Cd2 Mg1 Mn1 S4 (Pm) | MACE-MPA-0 (machine-learned potential) (remark: without LO-TO splitting) | ω_max(Γ) 297 cm⁻¹
Cu1 Ga1 O2 (R3m), (0001) biaxial strain, ε = -1.5% | DFT (PBEsol) | density of states within about 0.2 eV of the Fermi energy 0.370 states/eV per atom | Fermi-surface average of vF 1.616 10⁵ m/s | strain energy 3.735 meV/atom | average of the two in-plane principal stresses (tension taken as positive) -2.911 GPa
Co4 Ni1 Si10 (R-3m) | r2SCAN meta-GGA | cell volume per atom 12.6 Å3/atom
Ba1 F8 Sr3 (Pm-3m) | PET-MAD-S 1.6 (machine-learned potential) (remark: without LO-TO splitting) | ω_max(Γ) 354 cm⁻¹
Sc2In3YN6 (Cm) | PET-OMat-S (machine-learned potential) (remark: without LO-TO splitting) | ω_max(Γ) 588 cm⁻¹
L12 CrPt3 (Pm-3m) | DFT (PBEsol) | lowest zone-centre optic mode frequency (negative when imaginary) 124.4 cm⁻¹
Cd1 Mg2 S4 Zn1 (R-3m) | DFT (PBEsol) | lowest zone-centre optic mode frequency (negative when imaginary) 70.51 cm⁻¹ | average high-frequency dielectric constant 7.121 | static refractive index n(0) averaged over directions 2.669
Cr1 Hf1 N2 (P4/mmm) | RPBE | cell volume per atom 11.0 Å3/atom